Within DFT (PBEsol), hexagonal KLiRbSb [P-6m2] is found to have a hole mass (harmonic mean over directions) of 0.670 m_e.

In3AlAs2Sb2 [P3m1] was studied in MGGAC, where its hole mass (harmonic mean over directions) equals 0.213 m_e.

wurtzite MgSe [P6_3mc] (-2.25% uniaxial strain along [11-20]) was studied in DFT (PBEsol), where its hole mass (harmonic mean over directions) equals 0.633 m_e, its energy relative to the unstrained cell equals 1.795 meV/atom and its uniaxial stress, positive in tension equals -0.975 GPa.

monoclinic Al2NbO8Ta [Cm] was studied in revTPSS, where its hole mass (harmonic mean over directions) equals 2.713 m_e.